Compound & Symmetry & Theory & Result \\
\hline
cubic Ta₆NiRh intermetallic & Pm-3 & r2SCAN & shortest Ta–Ta distance 2.55 Å; NN Ta–Ni separation 2.85 Å; NN Ta–Rh separation 2.85 Å \\
SrLaSi4 & I-4m2 & r2SCAN & shortest Si–Si distance 2.29 Å; NN La–Si separation 3.14 Å; NN Sr–Si separation 3.17 Å \\
monoclinic CsScP₂Se₃S₄ & C2 & r2SCAN+rVV10 & NN P–S separation 2.02 Å; NN P–Se separation 2.19 Å; NN Sc–S separation 2.60 Å; NN Cs–S separation 3.64 Å \\
Ba6Co11Ga2O26 & P-3m1 & r2SCAN+U & NN Ga–O separation 1.85 Å; NN Co–O separation 1.88 Å; NN Ba–O separation 2.68 Å \\
monoclinic MnCo₅Pt₆ intermetallic & P2/m & r2SCAN & NN Co–Pt separation 2.63 Å; shortest Co–Co distance 2.64 Å; NN Mn–Pt separation 2.68 Å \\
rhombohedral Sc₂Zn₁₆Sn intermetallic & R3m & r2SCAN & shortest Zn–Zn distance 2.47 Å; NN Zn–Sn separation 2.66 Å; NN Sc–Zn separation 2.93 Å \\
Y6C2Se2S & C2/m & r2SCAN & NN Y–C separation 2.51 Å; NN Y–S separation 2.73 Å; NN Y–Se separation 2.84 Å \\
monoclinic Pd₈Si₂Bi & C2/m & r2SCAN & NN Pd–Si separation 2.41 Å; NN Pd–Bi separation 2.76 Å \\
Sc2AgAuSn2 & Pm & r2SCAN & NN Ag–Sn separation 2.79 Å; NN Sc–Au separation 2.79 Å; NN Au–Sn separation 2.80 Å; NN Sc–Ag separation 2.80 Å \\
monoclinic C₆N₃S₂F₄ & C2/c & r2SCAN+rVV10 & NN C–N separation 1.31 Å; NN C–F separation 1.32 Å; shortest C–C distance 1.39 Å; NN N–S separation 1.62 Å \\
monoclinic potassium cobalt titanium sulfide (KCoTiS₃) & P2₁/m & r2SCAN & NN Co–S separation 2.23 Å; NN Ti–S separation 2.42 Å; NN K–S separation 3.12 Å \\
Zn2GaAl3 & C2/m & r2SCAN & NN Zn–Al separation 2.79 Å; NN Ga–Al separation 2.80 Å \\